Calculated properties

Q: What does SCAN+rVV10 give for the (0001) Au6GeBi2 surface (space group P-3m1) (17.4 Å slab) (remark: doubtful: it includes the strain energy of another functional's geometry)?
A: The surface formation energy is 0.84 J/m².

Q: What does r2SCAN meta-GGA give for the Pt-Cu compound Pt7Cu2 (space group P-31m)?
A: The elastic modulus C33 is 365.6 GPa, the elastic modulus C44 is 56.15 GPa, the Poisson's ratio (Voigt–Reuss–Hill average) is 0.355, the longitudinal sound velocity vl (polycrystalline) is 4.327 km/s, the polycrystalline transverse sound velocity is 2.050 km/s and the Debye temperature from elastic wave velocities is 281.1 K.

Q: What does r2SCAN meta-GGA give for P substituting for Te (site 2 of 2) in Y4SiSbTe2 (space group P2/m) (12.5% P)?
A: The unit cell dimension a is 7.457 angstrom, the lattice parameter b is 4.292 angstrom, the lattice constant c is 7.486 angstrom, the average of the 6 shortest interatomic distances from the doping site is 2.996 angstrom and the change in cell volume per atom is -1.424 %.

Task: estimate the TASK result for a neutral V_Ti center in TiZrCN (space group R3m) (periodic cell with 28 atoms).
Answer: average DOS within approximately ±0.4 eV of the Fermi level 0.181 states/eV per atom

Task: estimate the HSE06 hybrid DFT result for InAl2P2As (space group Cm).
Answer: theoretical minimum direct band gap 2.361 eV and hole conductivity effective mass (directional harmonic mean) 0.298 m₀

Q: What does HSE06 hybrid DFT give for a (001)-oriented surface of zirconium iron silicide (ZrFe4Si2) (space group P42/mnm) (5.5 Å slab)?
A: The theoretical energy band gap is 0.00 eV.

Task: estimate the HSE06 hybrid DFT result for a (110)-oriented surface of Li-Mg-In compound Li2MgIn (space group Fm-3m) (9.4 Å slab).
Answer: average DOS within approximately ±0.2 eV of the Fermi level 0.384 states/eV per atom

Task: estimate the DFT (PBEsol) result for ordered MgTe0.75Se0.25 (space group Pm-3m).
Answer: median ħω of optical transitions 4.419 eV and ΔE_mix vs. Fm-3m MgSe and Fm-3m MgTe 37.52 meV per atom

Q: What does DFT (PBEsol) give for Mg3PtGa3Ge2 (space group P-62m)?
A: The average DOS within approximately ±0.2 eV of the Fermi level is 0.172 states/eV per atom.

Q: What does MACE-MPA-0 (machine-learned potential) give for Cd substituting for Ga in a sheet of BiSb2GaSe6 (1 in 4)?
A: The substitution energy is 0.23 eV.

Q: What does HSE06 hybrid DFT give for a (10-10)-oriented surface of cadmium tin selenide (CdSn3Se4) (space group R-3m) (3.6 Å slab)?
A: The theoretical minimum direct band gap is 0.757 eV.

Q: What does r2SCAN+D3(BJ)-ATM give for a (010)-oriented surface of calcium vanadium oxide (Ca2VO4) (space group Pbam) (13.7 Å slab)?
A: The CBM depth below vacuum is 1.80 eV.